Task: estimate the r²SCAN result for Sc4Sb2PSe in P2/m.
Answer: states at Fermi level with spin-orbit coupling 0.30 per eV per atom

Q: What does r²SCAN give for Cr2Ni5Rh2 in C2/m?
A: The mean Bader charge (Cr) is 0.88 e, the mean Bader charge (Ni) is -0.13 e and the mean Bader charge (Rh) is -0.57 e.

Q: What does r2SCAN+rVV10 give for RbKPdAs in Ama2?
A: The electrons per atom (filled shells, Rb 4p) is 6.0, the band centre from the Fermi level (filled shells, Rb 4p) is -12.13 eV, the electrons per atom (filled shells, K 3p) is 6.0, the band centre from the Fermi level (filled shells, K 3p) is -14.99 eV, the electrons per atom (filled shells, Pd 4d) is 9.4 and the band centre from the Fermi level (filled shells, Pd 4d) is -2.32 eV.

Q: What does r²SCAN give for KSb(PO4)2 in R-3?
A: The distance to the next valence band is 0.00 eV.